optB88-vdW//rev-vdW-DF2 predicts that adsorbed SiHCl2 on tetragonal MoSi2(112) (Si termination, 19.4 Mo/nm² preadsorbed) (slab area 1.24 × 10⁻¹⁴ cm² per cell) (remark: the same calculation in rev-vdW-DF2 missed its lab check on clean surfaces; a pose with a barely broken bond is lower; an adsorbed state may be short-lived) has a formation energy (against HCl(g), SiH4(g) and H2(g)) of -4.19 eV.
scalar-relativistic r²SCAN predicts that the iron–nickel neutral-atom pair in isolation (lowest-energy electronic solution found) has a highest occupied orbital energy (1.2 Å apart) of -3.46 eV, a highest occupied orbital energy (1.3 Å apart) of -3.91 eV, a highest occupied orbital energy (1.4 Å apart) of -3.76 eV, a highest occupied orbital energy (1.5 Å apart) of -3.18 eV, a highest occupied orbital energy (1.6 Å apart) of -2.93 eV and a highest occupied orbital energy (1.8 Å apart) of -2.90 eV.
HISS + one-dimensional multiphonon theory with HSE06 coupling predicts that Ga on a lattice site next to a lattice vacancy in Si (total magnetic moment 0 μB for q = +1 and 1 μB for q = 0) (remark: the carrier changes its orbital on the way; such values missed their lab check badly, and real capture can be far faster) has a direct multiphonon capture cross-section at 300 K (hole capture at charge 0) of 3e-15 cm².
r²SCAN+rVV10 predicts that an adsorbed Al4 cluster on fully H-capped 4H-SiC(0001) (one Si–H bond per top-layer Si) (putative global minimum, unreacted with the surface) (remark: this method missed its lab check; a larger cell may hold a lower, longer shape) has a binding energy per atom against isolated adatoms (positive if bound) of 1.45 eV, an energy to detach one atom as an isolated adatom of 2.25 eV, an energy per atom relative to the bulk metal of 1.98 eV, a binding energy per atom against free atoms (positive if bound) of 1.75 eV and an energy to split into adsorbed clusters of 2 and 2 atoms of 2.65 eV.
scalar-relativistic r²SCAN gives a system of two uncharged Na atoms in free space (lowest electronic state found, classical scattering by the repulsive part of the potential, Na striking Na at rest, by laboratory energy) (remark: not checked against measurements) a nuclear stopping cross section (at 200 eV) of 230 eV Å², a nuclear stopping cross section (at 600 eV) of 350 eV Å², a nuclear stopping cross section (at 2000 eV) of 467 eV Å² and a nuclear stopping cross section (at 6000 eV) of 558 eV Å².
RPBE gives Mo (Im-3m) (under uniaxial tension along [111], all other stress components relaxed) (remark: the same calculation in r2SCAN missed its lab check; in r2SCAN an instability sets in before the peak) an ideal tensile strength (first peak of the true stress) of 28.9 GPa.
rev-vdW-DF2 predicts that crystalline Co(SiF3)(CO)4 (molecular crystal, space group Cmce, 4 formula units per primitive cell) (remark: this method missed its lab check on differences between like compounds; melting and decomposition are ignored; this method overstates metal-organics' vapor pressures, on average over tenfold; this functional's sublimation energies depend on the pseudopotentials) has a log10 of the vapor pressure in Pa (-75 °C) of -0.7, a log10 of the vapor pressure in Pa (-25 °C) of 2.5, a log10 of the vapor pressure in Pa (25 °C) of 4.6 and a sublimation temperature at a vapor pressure of 1 Torr of 241 K.
ωB97X-D3(BJ) gives the transition state of the gas-phase protolysis Rh(C2H4)2Cp + HCl → Rh(C2H4)2Cl + CpH (singlet path) a magnitude of the imaginary frequency of 466 cm-1 and a total Hirshfeld charge on the first reactant's atoms of 0.49 e.
ωB97X-D3(BJ) gives the gas-phase ligand exchange WO2Cl2 + Zn(C2H5)2 → WO2(C2H5)Cl + Zn(C2H5)Cl a W-C distance (new bond in the first product) of 2.10 Å, a W-C Mayer bond order (new bond in the first product) of 1.02, a Hirshfeld charge on the W in the first product of 0.78 e, a Zn-Cl distance (new bond in the second product) of 2.11 Å, a Zn-Cl Mayer bond order (new bond in the second product) of 1.02 and a Hirshfeld charge on the Zn in the second product of 0.50 e.
transition-state theory on rev-vdW-DF2//r²SCAN+rVV10 gives the reaction Mo(CO)6 → Mo(CO)5* + CO on amorphous SiO2 dried to 1.4 free OH per nm², with strained Si atoms exposed (1.45 nm² supercell, gas pressure 10 Pa) (remark: not checked against measurements; one patch of a glass that a learned potential made; the slab has a lower form) a Arrhenius activation energy of desorption of the gaseous product (250 °C) of 0.22 eV and a log10 of the rate constant of desorption of the gaseous product in s⁻¹ (250 °C) of 12.9.
r²SCAN with a full core hole gives an O atom (neighbours Ga at 1.80 Å (which has 4 O), Ga at 1.96 Å (6 O), In at 2.09 Å (5 O)) in amorphous InGaZnO_x (In/Ga/Zn molar ratio 1/1/2) (sample 2, generated by quenching, no defect introduced, smeared by 1 eV, energy axis anchored to the peak position measured for ZnO) (remark: such values missed their lab check; a learned potential made the glass) an onset of the O K-edge absorption (where the cross-section reaches 0.25 Mb) of 532.12 eV, a centroid of the O K-edge absorption (over 528 to 548 eV) of 539.00 eV, a peak energy of the O K-edge absorption (1st of 4 peaks) of 534.9 eV, a peak energy of the O K-edge absorption (2nd of 4 peaks) of 537.9 eV, a peak energy of the O K-edge absorption (3rd of 4 peaks) of 540.3 eV and a peak energy of the O K-edge absorption (4th of 4 peaks) of 546.2 eV.
r²SCAN+rVV10 predicts that initially bare Si0.5Ge0.5(100), with buckled dimers (p(2×2)), after adsorbing 16.3 F per nm² (1.23 nm² cell) (remark: a rebuilt layer, which a real surface needn't reach; one random arrangement of the alloy) has a mean Bader charge before the modification (surface Si bonded to 2 F of the added atoms) of 0.12 e, a mean Bader charge after the modification (surface Si bonded to 2 F of the added atoms) of 1.80 e, a mean length of the intact back bonds to Ge, Si before the modification (surface Si bonded to 2 F of the added atoms) of 2.396 Å and a mean length of the intact back bonds to Ge, Si after the modification (surface Si bonded to 2 F of the added atoms) of 2.366 Å.